aqueous [CrCl2(OH)(H2O)3] (octahedral, quartet) was studied in ωB97M-V/SMD//B3LYP-D4 with no outer waters, where its minimum chromium–chlorine Wiberg bond index equals 0.49, its maximum Cr–Cl Wiberg bond index equals 0.50, its WBI of the Cr–O(hydroxide) bond equals 0.67, its minimum Cr–water Wiberg bond order equals 0.24 and its maximum Cr–OH₂ Wiberg bond index equals 0.31.